Computed values

compound & symmetry & method & remark & total magnetic moment per atom [Bohr magnetons per atom] \\
\hline
FeNbHf2 & P4/nmm, #129 & DFT-r2SCAN & the magnetic order is undecided & 0.29 \\